Simulation summary

r2SCAN run on monoclinic BaI4 (No. 4) finished: mass density = 4.63 g/cm³, ΔE vs. competing phases = 16 meV per atom, E_coh = 2.65 eV/atom
r2SCAN+rVV10 run on RbAuTe (P-6m2) finished: mass density = 6.90 g/cm³, E_coh = 3.12 eV/atom, density of states at the Fermi level = 0.027 per eV per atom
r2SCAN run on monoclinic Cl2Li3N3 (No. 12) finished: mass density = 1.91 g/cm³, ΔE vs. competing phases = 33 meV per atom
r2SCAN+D4 run on LuBi2ScO6 (R3) finished: mass density = 8.51 g/cm³, ΔE vs. competing phases = 40 meV per atom
r2SCAN+rVV10 run on monoclinic Cu3KSe2 (No. 12) finished: mass density = 5.45 g/cm³, E_coh = 3.61 eV/atom
r2SCAN run on monoclinic C2NTh2 (No. 12) finished: mass density = 10.22 g/cm³, ΔE vs. competing phases = 21 meV per atom, E_coh = 7.29 eV/atom, density of states at the Fermi level = 0.31 per eV per atom
r2SCAN run on BaZrTe3 (Pnma) finished: mass density = 5.78 g/cm³, ΔE vs. competing phases = 46 meV per atom, E_coh = 4.35 eV/atom
r2SCAN+rVV10 run on triclinic O21S6Sb2 (No. 2) finished: mass density = 3.35 g/cm³, ΔE vs. competing phases = -11 meV per atom, E_coh = 4.23 eV/atom
r2SCAN+rVV10 run on Ba2ZnI2Cl4 (Fmm2) finished: mass density = 4.25 g/cm³, ΔE vs. competing phases = 178 meV per atom, E_coh = 3.65 eV/atom
r2SCAN run on CaGeO3 wollastonite (P-1) finished: mass density = 3.69 g/cm³, ΔE vs. competing phases = 12 meV per atom, E_coh = 5.42 eV/atom; vs experimental value: density 3.75 g/cm³ (wollastonite type)
r2SCAN+rVV10 run on 1T-LiS2Ti finished: mass density = 3.11 g/cm³, ΔE vs. competing phases = -37 meV per atom, E_coh = 4.82 eV/atom
r2SCAN run on monoclinic BeLa2O4 (No. 14) finished: mass density = 6.53 g/cm³, ΔE vs. competing phases = 16 meV per atom, E_coh = 6.75 eV/atom